Relaxed structures from a DFT study of a Ga vacancy near the interface of Al2O3 on As-terminated In0.5Ga0.5As(001)

They can include metastable forms and reference structures, such as a clean host or a free molecule. Learned potentials proposed many of the starting structures, and made any amorphous part.

A periodic cell (Al58As56Ga23H4In24O81, charge +3), relaxed in r2SCAN:
246
Lattice="11.849 0 0 0 11.7451 0 -0.5169 -0.4714 31.2563" pbc="T T T"
As 7.957 2.057 0.228
As 4.117 4.692 0.185
As 0.591 6.503 0.225
As 8.285 7.773 0.201
As 0.926 0.691 0.282
As 10.617 4.799 0.303
H 5.201 5.738 0.395
As 9.71 9.771 0.608
As 3.739 9.491 0.935
In 6.202 8.864 1.417
In 11.819 2.801 1.541
In 5.695 2.951 1.605
Ga 8.579 0.065 1.73
Ga 2.448 5.748 1.668
Ga 9.085 5.925 1.833
In 11.741 8.55 1.782
Ga 2.556 11.599 1.853
As 3.861 7.59 2.643
As 7.382 4.457 2.988
As 4.14 1.379 3.054
As 10.071 1.498 3.083
As 1.413 4.213 3.24
As 1.241 10.171 3.323
As 7.358 10.273 3.254
As 10.165 7.325 3.471
Ga 2.852 2.842 4.631
Ga 8.667 2.912 4.573
In 5.894 5.797 4.647
Ga 2.708 8.738 4.622
In 5.668 -0.041 4.663
In 11.522 0.024 4.679
In 11.707 5.682 4.768
Ga 8.745 8.828 4.762
As 4.175 4.402 6.028
As 1.432 1.391 6.058
As 7.317 1.438 6.064
As 1.443 7.239 6.126
As 7.317 7.363 6.141
As 4.092 10.181 6.073
As 10.007 4.286 6.15
As 10.064 10.27 6.218
Ga 2.785 -0.05 7.566
Ga 8.679 0.007 7.613
In -0.111 2.882 7.6
In 5.712 2.873 7.597
Ga 2.781 5.776 7.601
Ga 8.653 5.793 7.604
In 11.696 8.733 7.614
In 5.655 8.764 7.621
As 3.99 1.509 9.023
As 10.052 7.254 9.035
As 7.265 10.276 9.003
As 10.102 1.423 9.051
As 1.545 4.255 9.069
As 7.275 4.369 9.079
As 4.137 7.217 9.063
As 1.429 10.225 9.058
In 5.688 0.079 10.495
Ga 8.715 2.9 10.473
In -0.146 5.733 10.513
Ga 2.748 8.678 10.493
Ga 8.561 8.716 10.497
In 11.568 11.567 10.531
In 5.552 5.662 10.663
As 3.858 4.114 11.911
As 7.272 7.181 11.937
As 4.297 10.066 11.856
As 9.869 10.185 11.928
As 7.311 1.536 11.962
As 10.111 4.262 11.991
As 1.371 7.25 11.984
As 1.073 0.839 12.548
Ga 3.156 -0.189 13.342
Ga 8.678 0.086 13.447
Ga 2.728 5.682 13.428
Ga 8.684 5.761 13.379
In 11.519 8.733 13.353
In 5.731 3.053 13.469
In 5.846 8.701 13.521
In 11.613 2.866 13.673
As 1.034 10.77 14.32
As 4.242 1.353 14.808
As 9.983 7.203 14.848
As 4.008 7.262 14.823
As 7.411 10.334 14.871
As 7.291 4.529 15.025
As 1.403 4.313 15.115
As 9.967 1.487 15.151
Ga 8.8 8.855 16.281
In 5.691 -0.11 16.403
Ga 2.773 2.567 16.396
In -0.176 -0.029 16.536
Ga 8.615 3.067 16.513
In 5.484 5.836 16.52
In 11.545 5.831 16.468
Ga 3.064 8.745 16.493
As 0.766 8.139 17.344
As 6.665 8.003 17.529
As 2.099 0.559 17.685
As 4.547 3.635 17.682
H 8.456 0.458 17.768
As 7.313 1.455 17.83
As 10.66 9.616 17.825
As 4.813 9.653 17.936
As 10.025 4.55 18.261
H 1.195 7.977 18.789
Al 3.024 3.95 19.433
O 9.614 -0.276 19.746
O 1.415 4.654 19.789
O 6.886 5.887 19.848
O 0.007 1.936 19.944
Al -0.147 3.727 19.896
Al 6.933 7.818 19.945
Al 1.584 1.015 20.019
Al 8.646 5.696 19.993
O 6.952 9.585 20.236
O 4.524 0.294 20.341
Al 7.454 1.741 20.269
O 8.797 7.469 20.402
Al 10.415 1.026 20.495
O 9.146 2.312 20.535
O 2.775 2.435 20.49
Al 8.344 10.645 20.539
O 3.825 5.127 20.596
O 6.043 2.76 20.737
Al 5.643 10.785 20.68
Al 4.461 1.898 20.81
Al 5.475 5.72 20.895
O 7.14 0.142 20.985
Al 2.132 5.8 21.089
O 5.448 7.487 21.112
O 1.167 -0.16 21.24
O 2.623 7.477 21.458
O 11.168 3.817 21.634
O 8.744 4.927 21.617
O 0.379 6.346 21.672
Al 9.866 8.21 21.672
O -0.283 8.859 21.84
O 9.153 9.837 21.889
Al 9.343 3.296 22.033
Al 4.133 8.274 22.054
O 4.734 9.989 22.053
O 10.523 0.711 22.279
Al 0.69 10.369 22.347
O 6.233 5.094 22.43
Al 1.07 7.814 22.448
O 4.357 2.606 22.528
Al 6.146 3.296 22.481
O 7.777 2.52 22.632
O 1.999 4.747 22.568
Al 0.19 4.946 22.699
Al 2.725 3.218 22.906
Al 7.919 5.857 22.939
O 9.285 7.122 22.987
O 1.948 9.359 23.068
Al 9.772 10.835 23.201
Al 11.422 1.818 23.349
O 1.255 2.391 23.361
Al 4.791 10.92 23.607
O 5.897 0.694 23.736
O 10.093 2.96 23.7
O 4.088 7.669 23.766
O 11.438 10.679 23.807
O 8.486 -0.027 23.993
Al 7.488 1.426 23.994
O 3.54 0.441 24.173
O 1.167 7.31 24.19
O 6.093 3.1 24.327
O 7.097 7.025 24.257
O 8.297 4.809 24.408
O -0.397 5.118 24.398
O 6.134 9.959 24.399
Al 4.647 1.861 24.464
Al 8.83 7.677 24.617
Al 2.568 8.529 24.616
O 9.079 9.397 24.556
O 3.24 3.233 24.693
Al 5.402 7.15 24.816
Al 9.942 4.252 24.931
O 3.777 9.902 24.908
Al 7.73 10.403 24.948
O -0.035 1.32 25.02
Al 6.658 4.575 25.121
Al 1.516 2.288 25.272
O 5.101 5.445 25.305
Al -0.113 -0.376 25.397
Al 0.735 6.105 25.435
Al 3.022 -0.385 25.725
O 7.937 1.607 25.788
Al 3.587 4.573 25.851
O 9.667 6.923 25.914
O 2.41 5.819 25.99
Al 5.337 9.802 26.025
O 1.358 10.634 25.972
O 2.463 1.202 26.341
O 4.976 1.814 26.278
O 0.99 3.543 26.33
O 5.356 8.048 26.37
O 2.242 8.34 26.4
O 10.374 -0.018 26.525
O 9.857 3.404 26.473
Al 9.566 1.61 26.595
O 7.132 10.241 26.6
Al 6.586 2.235 26.746
O 6.799 4.007 26.761
O 4.371 10.96 27.002
O 0.263 6.613 27.153
Al 10.357 7.649 27.335
O 11.184 9.22 27.342
Al 1.171 9.461 27.414
O 3.591 3.746 27.454
Al 2.216 6.883 27.533
Al 3.554 1.929 27.551
Al 10.718 10.818 28.042
Al 1.127 3.515 28.053
Al 5.233 7.535 28.081
O 8.553 8.358 28.172
Al 7.777 9.936 28.219
Al 9.713 3.636 28.326
O 3.891 6.415 28.257
O 9.42 1.849 28.385
O 6.928 1.886 28.405
Al 6.762 4.757 28.35
O 6.631 6.514 28.447
O 0.577 11.044 28.456
O 1.926 2.025 28.704
O -0.474 4.063 28.667
O 1.772 5.163 28.687
O 9.111 11.028 28.747
Al 4.791 11.087 28.748
O 8.459 4.82 28.762
O 10.254 6.689 28.837
O 1.829 8.338 28.766
O 4.485 1.212 28.934
O 4.728 8.999 28.946
Al 3.649 4.771 28.97
Al -0.031 5.792 28.953
Al 8.434 6.765 29.05
O 6.603 11.012 29.059
Al 8.055 0.722 29.207
O 5.462 3.992 29.244
Al 1.65 0.365 29.458
O 3.069 10.892 29.472
Al 5.717 2.246 29.677
Al 3.099 9.106 29.721
H 9.597 9.498 30.431

A periodic cell (Al58As56Ga23H4In24O81, charge +3), relaxed in r2SCAN:
246
Lattice="11.849 0 0 0 11.7451 0 -0.5169 -0.4714 31.2563" pbc="T T T"
As 7.944 2.084 0.216
As 4.124 4.736 0.19
As 0.603 6.552 0.229
As 8.289 7.813 0.211
As 0.939 0.74 0.295
As 10.627 4.854 0.319
H 5.205 5.789 0.375
As 9.715 9.814 0.622
As 3.742 9.532 0.939
In 6.207 8.912 1.429
In -0.022 2.853 1.557
In 5.706 3.007 1.62
Ga 8.582 0.113 1.743
Ga 2.459 5.793 1.682
In 11.754 8.602 1.801
Ga 9.095 5.977 1.852
Ga 2.569 11.65 1.865
As 3.868 7.642 2.669
As 7.397 4.507 3.016
As 4.146 1.435 3.075
As 10.077 1.548 3.104
As 1.421 4.265 3.264
As 1.254 10.232 3.348
As 7.36 10.325 3.27
As 10.177 7.377 3.491
Ga 8.686 2.969 4.608
In 5.678 0.02 4.682
In 11.535 0.086 4.713
Ga 2.86 2.895 4.663
In 5.894 5.851 4.664
Ga 2.725 8.804 4.653
In 11.724 5.744 4.796
Ga 8.755 8.885 4.776
As 1.446 1.453 6.116
As 7.325 1.495 6.095
As 4.176 4.461 6.06
As 4.12 10.247 6.12
As 10.036 4.34 6.19
As 1.458 7.31 6.156
As 7.33 7.416 6.156
As 10.066 10.329 6.243
Ga 2.778 -0.019 7.624
Ga 8.683 0.062 7.649
In 5.717 2.937 7.624
Ga 2.777 5.842 7.631
Ga 8.67 5.857 7.625
In 11.697 8.796 7.644
In -0.103 2.94 7.68
In 5.701 8.827 7.664
As 4.053 1.524 9.079
As 10.112 1.45 9.095
As 1.613 4.304 9.134
As 7.299 4.42 9.097
As 4.159 7.282 9.077
As 10.066 7.31 9.067
As 1.427 10.27 9.108
As 7.324 10.309 9.075
Ga 8.711 2.928 10.5
In -0.17 5.75 10.511
Ga 2.785 8.739 10.525
In 5.681 0.039 10.569
Ga 8.69 8.811 10.581
In -0.104 0.047 10.655
In 5.626 5.777 10.657
As 1.637 1.66 11.765
As 7.361 1.491 11.986
As 4.004 4.249 12.012
As 10.113 4.276 12.014
As 1.378 7.259 11.971
As 7.319 7.295 12.003
As 4.17 10.172 11.967
As 10.092 10.264 12.011
Ga 2.684 -0.013 13.217
Ga 8.662 5.747 13.395
Ga 8.754 0.051 13.464
In -0.087 2.743 13.477
In 5.735 2.892 13.519
Ga 2.641 5.717 13.463
In 11.616 8.712 13.488
In 5.721 8.722 13.56
As 4.108 1.272 14.751
As 1.454 10.274 14.751
As 4.023 7.161 14.883
As 9.967 7.19 14.875
As 7.399 10.33 14.854
As 7.315 4.445 15.01
As 10.144 1.399 15.082
As 1.346 4.279 15.084
Ga 2.843 8.898 16.24
Ga 2.775 2.595 16.347
Ga 8.702 8.801 16.28
In 5.591 -0.159 16.369
In -0.137 -0.245 16.525
Ga 8.702 2.944 16.451
In 5.501 5.731 16.534
In 11.504 5.785 16.493
As 0.76 7.988 17.469
As 6.567 7.971 17.503
H 8.419 0.332 17.707
As 2.077 0.619 17.7
As 7.316 1.376 17.75
As 4.542 3.551 17.715
As 4.659 9.6 17.837
As 10.628 9.475 17.859
As 9.983 4.481 18.244
H 1.087 7.759 18.931
Al 3 3.933 19.436
O 9.598 -0.297 19.725
O 1.392 4.634 19.775
O 6.853 5.872 19.825
O -0.008 1.913 19.946
Al -0.169 3.705 19.88
Al 6.896 7.806 19.916
Al 8.612 5.673 19.971
Al 1.575 1.011 20.053
Al 7.445 1.715 20.196
O 6.914 9.577 20.19
O 4.498 0.29 20.306
O 8.764 7.45 20.38
Al 10.394 1.002 20.482
O 9.125 2.288 20.516
Al 8.319 10.625 20.507
O 2.75 2.44 20.563
O 3.802 5.12 20.582
O 6.055 2.742 20.711
Al 5.618 10.783 20.655
Al 4.466 1.895 20.785
O 7.119 0.131 20.945
Al 5.452 5.712 20.887
Al 2.108 5.793 21.077
O 5.427 7.479 21.102
O 1.157 -0.176 21.252
O 2.603 7.466 21.455
O 11.144 3.809 21.612
O 8.722 4.908 21.594
Al 9.838 8.195 21.648
O 0.361 6.333 21.664
O -0.31 8.845 21.838
O 9.119 9.821 21.867
Al 9.326 3.277 22.014
Al 4.113 8.268 22.043
O 4.716 9.986 22.035
O 10.504 0.685 22.264
O 6.219 5.08 22.414
Al 1.048 7.8 22.445
Al 0.664 10.352 22.351
O 4.374 2.589 22.511
Al 6.15 3.278 22.463
O 1.982 4.724 22.544
O 7.774 2.51 22.636
Al 0.176 4.924 22.683
Al 2.709 3.176 22.827
Al 7.905 5.84 22.92
O 9.26 7.109 22.968
O 1.926 9.347 23.065
Al 9.746 10.809 23.189
Al 11.407 1.792 23.332
O 1.237 2.369 23.327
Al 4.777 10.912 23.596
O 5.887 0.681 23.733
O 10.088 2.943 23.68
O 4.073 7.666 23.757
O 11.413 10.666 23.806
O 8.471 -0.041 23.987
Al 7.476 1.415 23.99
O 3.527 0.435 24.156
O 1.151 7.297 24.185
O 6.086 3.093 24.319
O 7.079 7.003 24.252
Al 4.634 1.86 24.443
O 8.29 4.798 24.39
O 11.437 5.106 24.382
O 6.114 9.942 24.387
O 9.055 9.382 24.533
Al 8.812 7.661 24.602
Al 2.551 8.519 24.609
O 3.218 3.221 24.653
Al 5.383 7.141 24.807
Al 9.931 4.233 24.909
O 3.759 9.897 24.899
Al 7.709 10.39 24.937
O -0.041 1.312 25.005
Al 6.645 4.576 25.103
Al 1.512 2.289 25.24
O 5.08 5.435 25.288
Al -0.128 -0.379 25.39
Al 0.721 6.087 25.426
Al 3.007 -0.386 25.712
O 7.924 1.601 25.782
Al 3.565 4.559 25.82
O 9.652 6.925 25.906
O 2.4 5.816 25.98
Al 5.317 9.794 26.015
O 1.343 10.635 25.972
O 2.45 1.203 26.322
O 4.96 1.817 26.262
O 0.981 3.544 26.305
O 5.339 8.04 26.363
O 2.227 8.338 26.393
O 10.363 -0.018 26.52
O 9.846 3.397 26.457
Al 9.551 1.605 26.588
O 7.115 10.232 26.59
Al 6.571 2.242 26.728
O 6.791 4.014 26.748
O 4.357 10.959 26.99
O 0.25 6.607 27.144
Al 10.35 7.644 27.325
O 11.172 9.218 27.337
O 3.574 3.746 27.435
Al 1.159 9.461 27.41
Al 3.54 1.929 27.532
Al 2.205 6.881 27.521
Al 1.114 3.515 28.031
Al 10.704 10.816 28.036
Al 5.22 7.534 28.078
O 8.539 8.361 28.173
Al 7.761 9.938 28.211
Al 9.7 3.639 28.305
Al 6.751 4.759 28.341
O 3.877 6.417 28.251
O 6.913 1.891 28.389
O 9.405 1.853 28.377
O 6.619 6.515 28.454
O 0.558 11.043 28.462
O 1.91 2.026 28.686
O 11.361 4.064 28.656
O 1.759 5.159 28.678
O 9.094 11.032 28.738
Al 4.777 11.091 28.736
O 8.448 4.819 28.76
O 10.244 6.69 28.832
O 1.819 8.339 28.761
O 4.469 1.216 28.921
Al -0.042 5.792 28.949
O 4.716 9.001 28.94
Al 3.636 4.77 28.954
O 6.589 11.02 29.049
Al 8.424 6.771 29.051
Al 8.039 0.728 29.195
O 5.444 3.992 29.228
Al 1.637 0.371 29.449
O 3.055 10.896 29.462
Al 5.703 2.247 29.661
Al 3.088 9.112 29.716
H 9.601 9.545 30.445

A periodic cell (Al58As56Ga23H4In24O81, charge +3), relaxed in r2SCAN:
246
Lattice="11.849 0 0 0 11.7451 0 -0.5169 -0.4714 31.2563" pbc="T T T"
As 7.945 2.062 0.219
As 4.118 4.721 0.191
As 0.594 6.529 0.225
As 8.296 7.8 0.193
As 0.922 0.7 0.281
As 10.617 4.831 0.304
H 5.198 5.772 0.391
As 9.722 9.8 0.608
As 3.738 9.484 0.944
In 6.22 8.927 1.375
In 11.811 2.822 1.535
In 5.701 2.987 1.609
Ga 8.578 0.09 1.733
Ga 2.443 5.765 1.678
Ga 9.082 5.952 1.835
In 11.749 8.578 1.791
Ga 2.558 11.624 1.858
As 3.853 7.595 2.688
As 4.135 1.414 3.049
As 7.373 4.506 2.993
As 10.059 1.536 3.082
As 1.396 4.232 3.242
As 1.244 10.207 3.334
As 7.35 10.303 3.251
As 10.158 7.36 3.47
In 5.823 5.92 4.549
Ga 2.84 2.868 4.636
Ga 8.659 2.964 4.572
Ga 2.715 8.784 4.641
In 5.666 0.003 4.656
In 11.513 0.066 4.678
In 11.708 5.725 4.767
Ga 8.738 8.864 4.765
As 4.171 4.463 5.985
As 1.417 1.425 6.072
As 7.31 1.483 6.059
As 10.006 4.329 6.149
As 1.448 7.286 6.121
As 7.286 7.399 6.118
As 4.112 10.23 6.095
As 10.045 10.318 6.215
Ga 2.756 -0.033 7.584
Ga 8.667 0.059 7.62
In -0.122 2.934 7.623
In 5.691 2.938 7.554
Ga 2.756 5.789 7.574
Ga 8.637 5.844 7.578
In 11.704 8.793 7.589
In 5.687 8.818 7.652
As 4.008 1.538 9.003
As 4.122 7.254 9.04
As 10.068 7.303 8.984
As 10.1 1.44 9.055
As 1.591 4.26 9.075
As 7.28 4.383 9.056
As 1.408 10.257 9.081
As 7.297 10.329 9.061
In 11.64 5.706 10.438
In 5.612 0.065 10.543
Ga 8.705 2.904 10.466
Ga 2.77 8.722 10.495
Ga 8.774 8.868 10.512
In -0.067 0.097 10.618
In 5.76 5.91 10.568
As 1.642 1.68 11.785
As 1.268 7.266 11.913
As 7.469 7.346 11.909
As 4.121 10.173 11.945
As 7.298 1.518 11.954
As 10.098 4.259 11.976
As 10.123 10.329 11.983
As 4.415 4.865 12.593
Ga 2.644 -0.015 13.232
Ga 8.695 0.057 13.403
Ga 8.715 5.767 13.384
In 5.818 8.749 13.396
In -0.112 2.74 13.45
Ga 2.294 5.75 13.536
In 11.585 8.725 13.481
In 5.878 2.933 13.668
As 4.388 6.694 14.342
As 4.167 1.24 14.712
As 1.412 10.274 14.768
As 7.39 10.305 14.825
As 9.98 7.19 14.882
As 10.066 1.44 15.011
As 7.461 4.473 15.112
As 1.257 4.231 15.178
In 5.699 -0.118 16.349
Ga 2.837 2.491 16.31
Ga 8.688 8.784 16.274
In 11.502 11.496 16.403
Ga 8.797 2.992 16.509
In 5.509 5.682 16.503
In 11.544 5.911 16.563
Ga 2.521 9.919 16.948
As 6.491 7.954 17.493
As 0.66 8.207 17.642
H 8.466 0.359 17.722
As 1.869 0.534 17.691
As 4.525 3.519 17.703
As 7.382 1.422 17.754
As 10.44 9.562 17.902
As 4.782 9.733 17.97
As 10.055 4.522 18.284
H 0.801 7.895 19.122
Al 3.017 3.93 19.441
O 9.562 -0.237 19.773
O 1.415 4.636 19.792
O 6.878 5.844 19.82
Al -0.14 3.708 19.92
Al 6.914 7.779 19.913
O 0.022 1.916 19.957
Al 8.638 5.657 19.992
Al 1.594 0.979 20.074
Al 7.458 1.703 20.207
O 6.948 9.535 20.204
O 4.43 0.266 20.342
O 8.778 7.432 20.384
Al 10.405 1.033 20.504
O 9.133 2.316 20.532
O 2.762 2.408 20.472
Al 8.306 10.625 20.521
O 3.823 5.104 20.584
Al 5.571 10.73 20.557
O 6.048 2.719 20.718
Al 4.457 1.874 20.8
O 7.067 0.111 20.897
Al 5.476 5.688 20.884
Al 2.13 5.786 21.087
O 5.445 7.45 21.099
O 1.161 -0.191 21.271
O 2.617 7.459 21.456
O 8.741 4.907 21.62
O 11.171 3.786 21.654
O 0.375 6.32 21.669
Al 9.839 8.196 21.654
O -0.303 8.832 21.84
O 9.134 9.827 21.872
Al 9.329 3.275 22.044
Al 4.136 8.246 22.041
O 4.722 9.959 22.014
O 10.518 0.71 22.284
O 6.231 5.064 22.416
Al 1.058 7.79 22.446
Al 0.667 10.336 22.364
O 4.353 2.597 22.511
Al 6.147 3.263 22.466
O 7.775 2.497 22.639
O 2.005 4.736 22.568
Al 0.193 4.927 22.707
Al 2.73 3.211 22.919
Al 7.91 5.839 22.934
O 9.269 7.108 22.974
O 1.927 9.333 23.073
Al 9.757 10.824 23.186
Al 11.418 1.818 23.349
O 1.253 2.388 23.362
Al 4.787 10.901 23.567
O 5.891 0.678 23.727
O 10.082 2.946 23.712
O 4.084 7.649 23.757
O 11.416 10.659 23.807
O 8.473 -0.044 23.985
Al 7.48 1.41 23.998
O 3.536 0.425 24.157
O 7.088 7.006 24.25
O 1.164 7.28 24.186
O 6.084 3.081 24.321
O 8.288 4.795 24.406
O -0.401 5.099 24.401
O 6.121 9.937 24.376
Al 4.646 1.839 24.462
O 9.065 9.378 24.545
Al 8.823 7.66 24.607
Al 2.563 8.507 24.608
O 3.243 3.218 24.695
Al 5.396 7.134 24.81
Al 9.932 4.243 24.935
O 3.767 9.886 24.89
Al 7.714 10.382 24.93
O -0.034 1.304 25.013
Al 6.649 4.557 25.114
Al 1.511 2.273 25.272
O 5.095 5.431 25.3
Al 0.73 6.085 25.437
Al -0.124 11.356 25.392
Al 3.015 11.344 25.709
O 7.932 1.594 25.788
Al 3.586 4.559 25.853
O 9.665 6.906 25.902
O 2.407 5.804 25.991
Al 5.322 9.789 26.005
O 1.35 10.623 25.966
O 2.461 1.186 26.332
O 4.971 1.796 26.275
O 0.986 3.529 26.329
O 5.346 8.036 26.362
O 2.236 8.326 26.393
O 10.369 -0.024 26.523
O 9.849 3.395 26.476
Al 9.559 1.601 26.597
O 7.117 10.229 26.583
Al 6.58 2.223 26.743
O 6.79 3.995 26.758
O 4.359 10.941 26.991
O 0.258 6.6 27.151
Al 10.349 7.638 27.325
O 11.178 9.209 27.332
Al 1.166 9.45 27.407
Al 3.547 1.914 27.545
O 3.588 3.732 27.454
Al 2.211 6.872 27.53
Al 10.712 10.806 28.035
Al 1.121 3.504 28.052
Al 5.226 7.525 28.075
O 8.547 8.349 28.153
Al 7.768 9.926 28.2
Al 9.707 3.627 28.326
Al 6.755 4.747 28.348
O 3.887 6.405 28.252
O 9.414 1.84 28.387
O 6.922 1.875 28.4
O 6.625 6.505 28.446
O 0.57 11.03 28.454
O 1.92 2.012 28.697
O 11.369 4.055 28.669
O 1.767 5.152 28.686
O 9.101 11.018 28.735
Al 4.783 11.072 28.737
O 8.452 4.812 28.761
O 10.247 6.681 28.829
O 1.825 8.328 28.761
O 4.478 1.198 28.928
O 4.722 8.988 28.944
Al 3.644 4.762 28.969
Al -0.037 5.786 28.952
Al 8.428 6.761 29.043
O 6.596 11 29.048
Al 8.047 0.711 29.203
O 5.454 3.98 29.242
Al 1.643 0.353 29.453
O 3.062 10.879 29.469
Al 5.71 2.233 29.671
Al 3.094 9.094 29.719
H 9.609 9.531 30.432

A periodic cell (Al58As56Ga23H4In24O81, net moment 1 μB), relaxed in r2SCAN:
246
Lattice="11.849 0 0 0 11.7451 0 -0.5169 -0.4714 31.2563" pbc="T T T"
As 0.901 0.802 0.231
As 7.926 2.114 0.246
As 4.125 4.771 0.235
As 8.095 7.807 0.265
As 10.68 4.954 0.43
H 5.24 5.793 0.403
As 0.696 6.631 0.544
As 3.43 9.428 0.667
As 9.586 9.765 0.659
In 11.799 2.838 1.576
In 5.763 8.787 1.578
Ga 2.626 11.557 1.626
In 5.705 3.013 1.725
Ga 8.518 0.072 1.773
Ga 2.618 5.789 1.943
Ga 8.991 6.025 1.87
In 11.685 8.739 1.957
As 4.079 1.375 3.055
As 10.079 1.47 3.137
As 7.386 4.49 3.133
As 4.166 7.275 3.221
As 7.231 10.246 3.222
As 1.414 4.177 3.327
As 1.376 10.3 3.379
As 10.12 7.361 3.529
Ga 8.687 2.904 4.612
In 5.643 -0.011 4.67
Ga 2.828 2.786 4.739
In 5.691 5.781 4.717
Ga 2.786 8.754 4.695
In 11.602 0.079 4.803
In 11.691 5.704 4.79
Ga 8.637 8.833 4.772
As 7.306 1.423 6.113
As 1.437 7.268 6.143
As 4.139 4.266 6.209
As 10.025 4.28 6.194
As 7.257 7.312 6.157
As 4.093 10.263 6.194
As 10.032 10.264 6.2
As 1.365 1.557 6.355
Ga 8.689 -0.019 7.621
Ga 2.675 5.729 7.62
Ga 8.663 5.827 7.559
In 11.637 8.709 7.593
Ga 2.697 -0.068 7.683
In 5.754 2.847 7.679
In 5.689 8.76 7.657
In -0.086 3.249 7.959
As 10.126 1.408 9.029
As 4.127 7.159 9.037
As 7.381 4.307 9.097
As 10.082 7.186 9.056
As 1.415 10.116 9.111
As 7.371 10.191 9.074
As 4.187 1.306 9.199
In -0.101 5.337 10.046
In 11.655 -0.116 10.502
As 2.725 2.847 10.515
Ga 8.759 2.788 10.523
In 5.705 5.712 10.528
Ga 2.762 8.541 10.523
Ga 8.727 8.675 10.525
In 5.809 11.542 10.665
As 1.319 6.912 11.763
As 10.167 4.212 11.943
As 1.475 1.312 12.018
As 7.426 1.354 12.024
As 7.33 7.177 11.978
As 4.2 9.955 11.974
As 10.123 10.127 12.011
As 4.196 4.133 12.076
Ga 8.718 5.654 13.335
In -0.153 8.478 13.338
Ga 2.864 11.478 13.32
Ga 2.641 5.591 13.406
Ga 8.809 -0.083 13.473
In 5.872 2.734 13.598
In -0.163 2.787 13.555
In 5.787 8.573 13.583
As 1.416 10.109 14.715
As 4.162 1.178 14.796
As 9.998 7.084 14.82
As 4.013 7.025 14.854
As 7.438 10.223 14.872
As 7.373 4.38 15.024
As 10.165 1.294 15.112
As 1.404 4.191 15.121
Ga 2.865 8.777 16.2
Ga 8.808 8.718 16.272
Ga 2.788 2.455 16.401
In 5.651 11.476 16.373
Ga 8.728 2.883 16.452
In 5.528 5.66 16.527
In 11.534 5.735 16.453
In -0.069 11.414 16.54
As 0.77 7.918 17.469
As 6.594 7.912 17.475
H 8.444 0.292 17.749
As 2.118 0.494 17.741
As 4.559 3.484 17.728
As 7.334 1.326 17.76
As 4.656 9.517 17.811
As 10.652 9.402 17.891
As 9.988 4.49 18.236
H 1.099 7.628 18.921
Al 3.013 3.947 19.413
O 9.637 -0.258 19.733
O 1.411 4.663 19.74
O 6.88 5.89 19.817
O 0 1.959 19.933
Al -0.16 3.746 19.852
Al 6.918 7.839 19.882
Al 1.569 1.038 20.029
Al 8.636 5.704 19.963
Al 7.464 1.738 20.192
O 6.946 9.619 20.154
O 4.557 0.338 20.302
O 8.775 7.482 20.388
Al 10.413 1.049 20.49
O 9.133 2.326 20.52
O 2.753 2.462 20.537
O 3.823 5.161 20.538
Al 8.354 10.659 20.496
Al 4.483 1.952 20.749
O 6.088 2.778 20.708
Al 5.664 10.827 20.657
Al 5.473 5.75 20.863
O 7.162 0.159 20.967
Al 2.134 5.841 21.023
O 5.457 7.519 21.073
O 1.138 -0.117 21.259
O 2.642 7.518 21.401
O 11.153 3.858 21.583
O 8.744 4.959 21.597
O 0.388 6.394 21.585
Al 9.85 8.238 21.651
O -0.302 8.895 21.832
O 9.13 9.863 21.872
Al 9.334 3.322 22.011
Al 4.149 8.319 22.008
O 4.753 10.036 22.025
O 10.506 0.748 22.274
O 6.233 5.13 22.393
Al 1.088 7.859 22.375
Al 0.654 10.409 22.356
O 4.38 2.665 22.481
Al 6.164 3.328 22.455
O 1.989 4.774 22.494
O 7.789 2.562 22.646
Al 0.183 4.995 22.619
Al 2.719 3.237 22.827
Al 7.918 5.899 22.913
O 9.285 7.162 22.982
O 1.94 9.407 23.021
Al 9.733 10.848 23.211
Al 11.412 1.853 23.336
O 1.242 2.435 23.33
Al 4.791 10.981 23.588
O 5.887 0.756 23.736
O 10.099 3.009 23.673
O 4.106 7.724 23.716
O 11.409 10.726 23.811
O 8.474 0.024 24.01
Al 7.474 1.481 24.009
O 3.534 0.52 24.129
O 1.236 7.307 24.076
O 7.086 7.068 24.219
O 6.094 3.162 24.305
O 11.444 5.178 24.308
O 8.303 4.857 24.381
O 6.135 10.02 24.381
Al 4.637 1.94 24.451
O 9.056 9.438 24.525
O 3.227 3.31 24.64
Al 8.808 7.715 24.619
Al 2.58 8.575 24.561
Al 5.395 7.194 24.789
Al 9.953 4.306 24.898
O 3.765 9.972 24.854
O -0.048 1.392 25.016
Al 7.721 10.451 24.97
Al 6.672 4.627 25.111
Al 1.501 2.381 25.239
O 5.114 5.49 25.276
Al 0.811 6.101 25.311
Al -0.146 -0.299 25.397
Al 3.016 -0.298 25.682
O 7.889 1.669 25.803
Al 3.605 4.628 25.831
O 2.462 5.897 25.941
O 1.348 10.74 25.936
O 9.566 6.96 25.957
Al 5.322 9.854 26.001
O 2.453 1.301 26.295
O 4.937 1.971 26.27
O 0.957 3.676 26.258
O 5.328 8.095 26.324
O 2.231 8.436 26.321
O 9.85 3.459 26.443
O 10.302 0.028 26.48
Al 9.522 1.664 26.597
O 7.112 10.262 26.605
Al 6.552 2.326 26.774
O 6.811 4.091 26.76
O 0.289 6.718 26.889
O 4.411 11.11 26.888
Al 10.58 7.54 27.249
O 11.138 9.245 27.266
Al 1.132 9.552 27.344
O 3.506 3.86 27.464
Al 2.124 6.977 27.485
Al 3.489 2.041 27.553
Al 1.081 3.664 27.996
Al 10.615 10.817 27.995
Al 5.191 7.619 28.06
O 3.82 6.523 28.249
Al 9.678 3.71 28.293
Al 7.686 10.017 28.272
O 9.37 1.933 28.366
O 6.891 2.015 28.436
Al 6.743 4.847 28.359
O 6.577 6.583 28.439
O 8.406 8.462 28.367
O 0.453 11.129 28.379
O 1.844 2.139 28.624
O 11.331 4.097 28.706
O 1.658 5.295 28.72
O 1.763 8.446 28.666
O 9.042 11.117 28.729
Al 4.739 11.217 28.658
O 8.452 4.91 28.771
O 10.335 6.752 28.844
O 4.682 9.155 28.799
O 4.446 1.339 28.912
Al 3.602 4.895 28.995
O 6.536 11.165 29.025
Al 8.434 6.865 29.111
Al 7.995 0.808 29.223
O 5.412 4.095 29.228
O 2.958 11.045 29.183
Al 1.534 0.467 29.356
Al -0.124 5.714 29.422
Al 3.036 9.285 29.601
Al 5.665 2.353 29.714
H 9.513 9.497 30.492
